First-principles data

Pt2Pd10AsP in I4/mmm by OFR2 (remark: doubtful: it includes the strain energy of another functional's geometry) → ΔH_mix relative to PtPd5As (P4/mmm) and PtPd5P (P4/mmm) 3.007 meV per atom